Computed values

## La₆AlSb₂ [P6̄2m, #189]
r2SCAN+rVV10 results
lanthanum 5d occupation number per atom: 2.2
EF-referenced center of mass of the occupied La 5d partial DOS: -1.60 eV
lanthanum 4f occupation number per atom: 0.1
EF-referenced center of mass of the occupied La 4f partial DOS: -1.27 eV
aluminum 3p occupation number per atom: 2.1
EF-referenced center of mass of the occupied Al 3p partial DOS: -1.15 eV

## Y4W2Al3C3 [C2/c]
r2SCAN results
carbon 2p occupation number per atom: 3.2
EF-referenced center of mass of the occupied C 2p partial DOS: -3.43 eV

## Nb₃Mo₅ [Imm2, #44]
r2SCAN results
niobium 4d occupation number per atom: 4.2
EF-referenced center of mass of the occupied Nb 4d partial DOS: -2.24 eV
molybdenum 4d occupation number per atom: 5.2
EF-referenced center of mass of the occupied Mo 4d partial DOS: -2.34 eV

## CsBe₂InF₈ [C2/m, #12]
r2SCAN results
cesium 5p occupation number per atom: 5.9
occupied Cs 5p band center relative to the valence band maximum: -3.79 eV
indium 5s occupation number per atom: 0.4
occupied In 5s band center relative to the valence band maximum: -5.27 eV
indium 5p occupation number per atom: 0.5
occupied In 5p band center relative to the valence band maximum: -3.53 eV

## Ti₂MoGa [P4/mmm, #123]
r2SCAN results
gallium 4p occupation number per atom: 2.5
EF-referenced center of mass of the occupied Ga 4p partial DOS: -2.54 eV

## Ba₃GeTe₄ [Pmn2₁, #31]
r2SCAN+rVV10 results
barium 5p occupation number per atom: 6.0
occupied Ba 5p band center relative to the valence band maximum: -12.72 eV
germanium 4s occupation number per atom: 1.9
occupied Ge 4s band center relative to the valence band maximum: -6.71 eV
germanium 4p occupation number per atom: 2.1
tellurium 5s occupation number per atom: 1.8

## Tl₃CaIn₃I₈ [R3̄m, #166]
r2SCAN+rVV10 results
iodine 5p occupation number per atom: 5.3
occupied I 5p band center relative to the valence band maximum: -2.33 eV

## C₂₂H₄₀N₁₀O₈ [P1̄, #2]
r2SCAN+rVV10 results
nitrogen 2p occupation number per atom: 4.0
occupied N 2p band center relative to the valence band maximum: -4.96 eV